{"compound": "InGaZnO4 in a low-density amorphous state at 5.24 g/cm³", "system": "O atom (bonded to 2 In, 1 Ga and 1 Zn; 2.93 Å from the defect) at interstitial H (charge -1; as H on metal; nearest metals Ga at 1.6 Å, Zn at 1.8 Å, Ga at 3.0 Å, Zn at 3.2 Å and Ga at 3.3 Å)", "method": "r2SCAN meta-GGA", "remark": "such values missed their lab check; a learned potential made the glass; usually not the lowest form at this charge", "electric quadrupole coupling constant C_Q of the O-17 nucleus [MHz]": -3.10, "EFG tensor asymmetry": 0.71}